Simulation summary

| compound | symmetry | system | functional | remark | result |
|---|---|---|---|---|---|
| V5MoSi2 | P-4m2, #115 | zirconium-for-vanadium substitution (site 1 of 2), on 1 of 20 sublattice sites | r2SCAN meta-GGA | - | mean density of states in a window of roughly ±0.4 eV centred on EF 1.005 states/eV per atom |
| D03 Fe3Ga | Fm-3m, #225 | indium-for-iron substitution (next to 4 Fe and 4 Ga), on 1 of 24 sublattice sites | GGA-PBEsol | - | mean density of states in a window of roughly ±0.4 eV centred on EF 0.892 states/eV per atom; spin polarization ratio near the Fermi energy -25.49 %; net spin magnetic moment per cell 45.7 Bohr magnetons; largest local spin magnetic moment μ_spin 2.428 Bohr magnetons |
| Mg2Ga | P-62m, #189 | aluminum-for-magnesium substitution (next to 6 Ga and 6 Mg), on 1 of 24 sublattice sites | WC | doubtful: it includes the strain energy of another functional's geometry | substitution energy 0.22 eV |
| A15 Nb3Pt | Pm-3n, #223 | - | GGA-PBEsol | doubtful: the average over energy may be far from the value at the Fermi level itself, and can even change the other way | mean density of states in a window of roughly ±0.4 eV centred on EF 1.087 states/eV per atom |
| ordered Cd0.6Zn0.4S0.4Te0.6 | Cm, #8 | neutral sulfur-on-tellurium antisite defect (next to 4 Cd), periodic cell with 30 atoms | r2SCAN meta-GGA | - | calculated largest energy gap near the Fermi level 0.620 eV; calculated HOMO-LUMO gap 0.620 eV |
| NiSb2O6 | P42/mnm | (100) surface, 9.3 Å film | HISS | - | EA 5.97 eV |
| LiZn2AlO4 | I-42m | neutral Li-on-Al antisite, 40-atom cell, from the pure elements | GGA-PBEsol | - | formation enthalpy 7.18 eV |
| TaCo2In | Fm-3m, #225 | - | PBEsol+SOC | - | mean density of states in a window of roughly ±0.2 eV centred on EF 0.425 states/eV per atom; largest local spin magnetic moment μ_spin 1.009 Bohr magnetons; maximum absolute site-resolved orbital moment m_orb 0.066 Bohr magnetons |
| Ti3InS6 | R-3, #148 | neutral indium vacancy, periodic cell with 40 atoms | r2SCAN meta-GGA | - | mean outward relaxation of the nearest neighbours around the defect 0.001 Å; largest host-atom relaxation distance 0.095 Å |
| La2Pd3RuGe4 | P-4m2, #115 | neutral lanthanum vacancy, periodic cell with 30 atoms | r2SCAN+SOC | - | mean density of states in a window of roughly ±0.4 eV centred on EF 0.454 states/eV per atom |
| Fe2Pt3 | Fdd2 | - | GGA-PBEsol | - | lowest q = 0 optical phonon frequency ν_opt (minus sign if imaginary) 39.22 cm-1 |
| Co3Ag3Cu | R3m | (11-20) surface, 4.0 Å film | r2SCAN meta-GGA | - | total magnetic moment per atom 0.84 Bohr magnetons per atom |
| Ir2Pt | P-3m1, #164 | - | rev-vdW-DF2 | - | mean density of states in a window of roughly ±0.2 eV centred on EF 1.191 states/eV per atom; Fermi-surface average of vF 4.778 10⁵ m/s |
| Sc4Pt2CuZn | R-3m, #166 | - | GGA-PBEsol | - | C33 196.9 GPa; C44 38.85 GPa; Hill-averaged Poisson ratio 0.339; speed of sound (longitudinal, polycrystalline) 4.636 km/s; polycrystalline transverse sound velocity 2.291 km/s; θD from elastic constants 296.5 K |
| NbRuCo | P63/mmc | - | GGA-PBEsol | - | calculated band gap 0.00 eV |
| ordered Cd0.6Zn0.4S | - | (100)-oriented film, slab thickness ca. 8 Å, Miller indices {110} in the underlying cubic lattice, O substitution at the outermost S positions | HSE06 hybrid DFT | - | ionization potential (IP) 6.10 eV |